## melt-quenched amorphous InGaZnO₄ (quench rate 3 K/ps), O atom (bonded to 2 In and 1 Ga; to 1 In, 1 Ga and 1 Zn without the defect; 3.06 Å from the defect) at an O vacancy holding two H (charge +2; as one H on metal and a hydroxyl; the missing O was bonded to 2 In and 1 Zn; nearest metals In at 2.1 Å, Zn at 2.1 Å, In at 2.2 Å, Ga at 2.9 Å and Zn at 3.4 Å)
r2SCAN results
remark: such values missed their lab check; a learned potential made the glass
C_Q(¹⁷O): 5.56 MHz
asymmetry parameter of the nuclear quadrupole interaction: 0.14